According to r²SCAN, Cr substituting for V in V3Co (Pm-3n) (1 in 24) has a N(E) within ~0.4 eV of E_F of 0.997 states/eV per atom.

According to vdW-DF, triclinic NbMoS3Se (P1, triclinic) has a N(E) within ~0.4 eV of E_F of 0.528 states/eV per atom.

According to GGA-PBEsol, cubic Dy4Ir7Ge6 (Im-3m, cubic) has a N(E) within ~0.4 eV of E_F of 1.443 states/eV per atom, a spin polarization P close to the Fermi level of -73.84 % and a largest atomic spin magnetic moment of 4.792 μB.

According to r²SCAN, O_i[0] in tetragonal V5RuGa2 (P-4m2, tetragonal) (32 atoms/cell) has a N(E) within ~0.4 eV of E_F of 0.816 states/eV per atom.

According to vdW-DF, TiWMo2Se4Te4 (Cm) has a N(E) within ~0.4 eV of E_F of 0.392 states/eV per atom.

At the GGA-PBEsol level, Te_i[0] in triclinic Y6Sb2As3Te (P-1, triclinic) (36 atoms/cell) shows a N(E) within ~0.4 eV of E_F of 0.240 states/eV per atom.

According to HSE12s, Ir_Co in L21 TaCo2Al (1 in every 16 substituted) has a N(E) within ~0.4 eV of E_F of 0.281 states/eV per atom, a spin polarization P close to the Fermi level of -17.10 %, a total spin magnetic moment of the cell of 19.81 μB and a largest atomic spin magnetic moment of 1.792 μB.

According to GGA-PBEsol, a vanadium substitutional on Cr (site 2 of 4) in trigonal Ta3WCr8 (P3m1, trigonal) (1 in every 24 substituted) has a N(E) within ~0.4 eV of E_F of 1.111 states/eV per atom.

At the GGA-PBEsol level, orthorhombic Fe5BrO8 (Pmm2, orthorhombic) (far configuration) shows a N(E) within ~0.4 eV of E_F of 0.794 states/eV per atom, a spin polarization P close to the Fermi level of -66.01 %, a total spin magnetic moment of the cell of 29.96 μB and a largest atomic spin magnetic moment of 3.713 μB.

According to r²SCAN+rVV10, V_Ni[0] (8-fold site) in hexagonal Ni2Zn3Sn2 (P63/mmc, hexagonal) (42 atoms/cell) has a N(E) within ~0.4 eV of E_F of 0.289 states/eV per atom.

According to GGA-PBEsol, Fe substituting for Al in Zr2InAl (I4/mmm) (1 in 8) has a N(E) within ~0.4 eV of E_F of 0.745 states/eV per atom, a spin polarization P close to the Fermi level of -1.01 % and a largest atomic spin magnetic moment of 2.127 μB.

At the r²SCAN level, V_In[0] (site 1 of 4) in monoclinic In7As2Sb5 (C2/m, monoclinic) (42 atoms/cell) shows a N(E) within ~0.4 eV of E_F of 0.381 states/eV per atom.

At the optPBE-vdW level, Au2Cu (Pnma) shows a N(E) within ~0.4 eV of E_F of 0.304 states/eV per atom.

According to GGA-PBEsol, a neutral Mo vacancy (site 2 of 4) in NbMo15 (Pm-3m) (32-atom cell) has a N(E) within ~0.4 eV of E_F of 0.623 states/eV per atom.

At the optB88-vdW level, N substituting for C (next to 3 V and 3 Zr) in Zr3V2C5 (C2/m) (1 in 15) shows a N(E) within ~0.4 eV of E_F of 0.387 states/eV per atom.

At the GGA-PBEsol level, monoclinic ZrTa2Ru4Ga (C2/m, monoclinic) shows a N(E) within ~0.4 eV of E_F of 0.585 states/eV per atom and a mixing energy relative to Zr3Ru4Ga and Ta3Ru4Ga in the R-3m structure of -13.60 meV/atom.